Q: What does r2SCAN on r2SCAN+rVV10 geometries give for a surface Au atom (bonded to 9 Au, and to Si of the adsorbate; 0.2 Å above the adsorbate-free surface's top heavy atom) beside the adsorbed product of the step SiMe3(NMe2) → SiMe3* + NMe2* on clean (111) surface of gold (coverage 0.86 per nm²) (remark: the real surface's full reconstruction is left out; the product may have lower forms)?
A: The Bader atomic charge q(Au) in the electronic ground state is -0.43 e and the Bader charge of Au with the core hole (hole charge included) is -0.08 e.

Task: estimate the r2SCAN+rVV10 result for initially bare anatase TiO2(001), after adsorbing 1.6 HBr per nm² (1.28 nm² cell) (remark: a rebuilt layer, which a real surface needn't reach; from a provisional projection; the starting surface has a lower form).
Answer: mean ICOHP in the starting surface of the titanium–oxygen back bonds that remain intact, surface Ti subsequently bonded to 1 added Br -4.26 eV and mean ICOHP of the intact Ti–O back bonds after modification, for surface Ti bonded to 1 added Br -5.27 eV

Q: What does PBE0-D3(BJ)/SMD//B3LYP-D4 with 12 explicit outer waters give for the aqueous equilibrium [Cu(C10H13N2O8)]⁻ ⇌ [Cu(C10H12N2O8)]²⁻ + H⁺ (ligand, in any protonation state: ethylenediaminetetraacetate) (remark: the same calculation in ωB97M-V/SMD missed its lab check; the method's mean absolute error on like measurements is 2.2 log units)?
A: The acidity constant pK_a at 25 °C is 5.4.

Q: What does PBE0-D3(BJ)//ωB97X-D3(BJ) give for the gas-phase ligand-exchange reaction WOF<sub>4</sub> + SiCl<sub>4</sub> → WOClF<sub>3</sub> + SiCl<sub>3</sub>F (remark: not checked against measurements; part of the path wasn't followed, so the barrier may be higher)?
A: The 298 K enthalpy of the transition structure on the singlet PES relative to infinitely separated reactants is 73.0 kJ/mol.

Q: What does hybrid DFT (HSE06) give for an aluminum–silicon defect pair (Al<sub>Hf</sub>–Si<sub>Hf</sub>) in polar orthorhombic hafnium oxide [Pca2<sub>1</sub>] (charge 0, spin 1/2, about C1 symmetry) (remark: a lower, rearranged state exists; the electron may be partly the host's own)?
A: The total spin-up minus spin-down population of the Al atoms is -0.01 electrons, the total spin-up minus spin-down population of the Hf atoms is -0.01 electrons, the total spin-up minus spin-down population of the O atoms is 1.03 electrons and the total spin-up minus spin-down population of the Si atoms is 0.00 electrons.

Q: What does hybrid DFT (HSE06) give for a Si atom (bonded to 3 C at 1.90 to 1.91 Å and 1 Si at 2.59 Å; 2.8 Å from the defect's centre; 0.5 Å into the 4H-SiC from the interface at the Si face (0001) of 4H-SiC) at an O vacancy with added 2 H (charge +2; 1.2 Å into the amorphous SiO2 from the interface at the Si face (0001) of 4H-SiC) in a stack of 4H-SiC with SiO<sub>2</sub> films on its polar faces (remark: one small model of the interface; the passivant doesn't stay bonded at the defect)?
A: The net charge on Si from ground-state IAO population analysis is 0.78 e.

Task: estimate the DFT (r2SCAN) result for an O atom (bonded to 2 In and 1 Zn; 2.08 Å from the defect) at interstitial H (charge +1; as a hydroxyl; nearest metals In at 2.6 Å, In at 2.7 Å, In at 2.8 Å, In at 2.9 Å and Ga at 3.1 Å) in In-Ga-Zn oxide (amorphous, 4:2:3 metal atomic ratio) (remark: not checked against measurements; a learned potential made the glass; without the cell's charged background, about 0.2 eV higher per unit of positive charge; with the core hole its sign may differ).
Answer: O 1s BE shift (initial state only) vs. mean O BE of the defect-free film 0.14 eV and O 1s binding energy shift in the initial-state approximation, relative to the same atom without the defect 0.46 eV

Q: What does a mean-field microkinetic model on optB88-vdW//rev-vdW-DF2 (worse than guessing on published processes) give for Mo<sub>3</sub>Si thermal ALD with alternating MoBr<sub>4</sub> and SiH<sub>3</sub>CH<sub>3</sub> pulses, MoBr<sub>4</sub> first, on Si-terminated Mo<sub>3</sub>Si(110) (doses: 10 Pa for 2 s then 100 Pa for 10 s, with 5 s purges) (remark: this model missed its lab check; growth from the precursor alone may be false; saturation is unsure, as dense layers rebuild the surface; self-limited growth, off the film's composition, with solid C favoured)?
A: The net Si gain per ALD cycle at a substrate temperature of 100 °C is 0.0060 atoms/nm².

Q: What does DFT (PBEsol) give for C diffusion along the coincidence interface of Ir(111) with Ta-terminated WC-type TaN(0001) (matched at 16:13 surface cells, rotated by 13.9°, TaN strained by 2.7% and 2.7%) (remark: the same calculation in r2SCAN missed its lab check; an idealized interface)?
A: The energy of the segregated solute minus that at its most stable site in bulk Ir is -2.10 eV.

Task: estimate the HISS result for a molecule of O<sub>2</sub> occupying an interstice in an amorphous oxide of Ga and Zn in the atomic ratio 5:1 (at a site beside a void where it rests at charge 0 as a triplet O2 molecule, with O bonded to no metal, and O bonded to no metal) (remark: a learned potential made the glass; not checked against measurements, and a related check on crystals missed; one site in one model).
Answer: effective correlation energy U_eff 0.08 eV

Task: estimate the rev-vdW-DF2 result for atomic F on the Si-terminated hexagonal MoSi2(10-11) surface (1.4 F atoms/nm², most stable site).
Answer: lowest of the three vibrational frequencies of F (host atoms fixed) 103 1/cm, second lowest of the three F normal-mode frequencies in a rigid host 161 1/cm and highest of the three vibrational frequencies of F (host atoms fixed) 584 1/cm

Task: estimate the PBEsol on rescaled r2SCAN geometries result for Cl at a vacancy trap on the Ti sublattice of TiRu [Pm-3m] (Cl next to 8 Ru and 5 Ti, including the vacancy's formation, Cl taken from HCl with release of H2, removed Ti referred to the pure element) (remark: not checked against measurements).
Answer: solution energy E<sub>sol</sub> excluding zero-point energy 5.18 eV and ΔE<sub>sol</sub> (with r2SCAN ZPE correction) 5.16 eV